{"compound": "V2NbO6", "space_group": "P21/c", "method": "r2SCAN+U", "E_form [eV atom⁻¹]": -2.71}
{"compound": "Cu3SiTe", "space_group": "P213", "method": "r2SCAN+rVV10", "E_form [eV atom⁻¹]": 0.11}
{"compound": "Cr2TiZrAs2", "space_group": "Pmc21", "method": "r²SCAN", "E_form [eV atom⁻¹]": -0.71}
{"compound": "MgSi3", "space_group": "Pbcm", "method": "r²SCAN", "E_form [eV atom⁻¹]": -0.01}
{"compound": "RhFe3O6", "space_group": "Pna21", "method": "r2SCAN+U", "E_form [eV atom⁻¹]": -1.49}
{"compound": "Hf2PNSe", "space_group": "R-3m", "method": "r2SCAN+rVV10", "E_form [eV atom⁻¹]": -1.61}
{"compound": "Pt3GeSe5", "space_group": "Pnma", "method": "r2SCAN+rVV10", "E_form [eV atom⁻¹]": -0.41}
{"compound": "Ga7B3", "space_group": "C2/m", "method": "r²SCAN", "E_form [eV atom⁻¹]": 0.09}
{"compound": "HgCu2O4", "space_group": "P-1", "system": "spin-paired calculation", "method": "r2SCAN+rVV10", "E_form [eV atom⁻¹]": -0.51}
{"compound": "Co8Mn3Si5", "space_group": "Pm-3m", "method": "r²SCAN", "E_form [eV atom⁻¹]": -0.48}
{"compound": "Mn2HfC2", "space_group": "P63/mmc", "method": "r²SCAN", "E_form [eV atom⁻¹]": -0.26}
{"compound": "Mn5MoTaHf2", "space_group": "R-3m", "method": "r²SCAN", "E_form [eV atom⁻¹]": -0.10}
{"compound": "AuCuAgNaS2", "space_group": "Cc", "method": "r²SCAN", "E_form [eV atom⁻¹]": -0.49}
{"compound": "PdCu2GeO5", "space_group": "P63/mmc", "method": "r²SCAN", "E_form [eV atom⁻¹]": -0.82}
{"compound": "AlBPN", "space_group": "R3m", "method": "r²SCAN", "E_form [eV atom⁻¹]": -0.87}
{"compound": "GaInSb4", "space_group": "Cm", "system": "spin-paired calculation", "method": "r2SCAN+rVV10", "E_form [eV atom⁻¹]": -0.11}
{"compound": "Ta2NdRbO6", "space_group": "P1", "method": "r²SCAN", "E_form [eV atom⁻¹]": -2.98}
{"compound": "Mg5SrGe3", "space_group": "Cmcm", "method": "r²SCAN", "E_form [eV atom⁻¹]": -0.38}
{"compound": "Rb10MnGa9O24H4", "space_group": "P1", "method": "r2SCAN+rVV10", "E_form [eV atom⁻¹]": -1.88}
{"compound": "GdLiCl2", "space_group": "P63/mmc", "method": "r²SCAN", "E_form [eV atom⁻¹]": -1.79}
{"compound": "Sn3Cu2SiN4", "space_group": "P-421m", "method": "r2SCAN+rVV10", "E_form [eV atom⁻¹]": -0.21}
{"compound": "Nb3GaN6", "space_group": "P-3m1", "method": "r²SCAN", "E_form [eV atom⁻¹]": -0.85}
{"compound": "GaSi5", "space_group": "Cmce", "method": "r²SCAN", "E_form [eV atom⁻¹]": 0.02}
{"compound": "Cr6C", "space_group": "P4/mmm", "method": "r²SCAN", "E_form [eV atom⁻¹]": 0.09}
{"compound": "Bi5Ni2ScY2", "space_group": "P3m1", "method": "r2SCAN+rVV10", "E_form [eV atom⁻¹]": -0.64}
{"compound": "Ga3CuO6", "space_group": "P2/m", "method": "r²SCAN", "E_form [eV atom⁻¹]": -1.67}
{"compound": "W2Te3", "space_group": "R-3", "method": "r2SCAN+rVV10", "E_form [eV atom⁻¹]": 0.04}
{"compound": "TiMnTe2", "space_group": "P21/c", "method": "HSE06+D3", "E_form [eV atom⁻¹]": -0.63}
{"compound": "Nb2RuO5", "space_group": "P-1", "method": "r²SCAN", "E_form [eV atom⁻¹]": -2.40}
{"compound": "HfSi3", "space_group": "I4/mmm", "method": "r²SCAN", "E_form [eV atom⁻¹]": -0.04}
{"compound": "TcVTi4BaNaO14", "space_group": "R3", "method": "r2SCAN+U", "E_form [eV atom⁻¹]": -2.82}
{"compound": "RuSc2FeTe6", "space_group": "R-3", "method": "r2SCAN+rVV10", "E_form [eV atom⁻¹]": -0.69}